r2SCAN+rVV10 gives amorphous Si40Ge28W24Ti8 oxide (remark: a learned potential made the glass) a mean Born effective charge (BEC) on germanium atoms of 3.50 e, a mean Born effective charge (BEC) on oxygen atoms of -1.75 e, a mean Born effective charge (BEC) on silicon atoms of 3.50 e, a mean Born effective charge (BEC) on titanium atoms of 4.15 e and a mean Born effective charge (BEC) on tungsten atoms of 4.87 e.
HSE06 gives S on Al's site in amorphous HfAl2O5 (remark: this method failed its lab check; a learned potential made the glass) a standard deviation of the (+3/+2) charge transition level above the VBM across sites of 0.63 eV, a standard deviation of the (+2/+1) charge transition level above the VBM across sites of 0.44 eV, a standard deviation of the (+1/0) charge transition level above the VBM across sites of 0.38 eV and a standard deviation of the (+3/+1) charge transition level above the VBM across sites of 0.33 eV.